Calculated properties

- Pa₃In (space group I4/mmm), (112) facet: r²SCAN+rVV10 vacuum work function 3.82 eV
- ZrGa2Al (space group I4/mmm), (110) surface: r²SCAN vacuum work function 4.07 eV
- ThPb₄Bi (space group Cmcm), (010) facet: r²SCAN+rVV10 vacuum work function 3.71 eV
- MgAu₂Ga (space group P6₃/mmc), (101̄1) facet: r²SCAN vacuum work function 3.99 eV
- V9Pt (space group P4/mmm), (001) surface: GGA-PBE vacuum work function 4.42 eV
- Ca4Co2Al4Si9 (space group P-3m1), (01-13) surface, no spin: r²SCAN vacuum work function 4.16 eV
- CaScGa₂ (space group Pmmn), (001) facet: GGA-PBE vacuum work function 2.52 eV
- Li2PtGa (space group F-43m), (110) surface: GGA-PBE vacuum work function 3.80 eV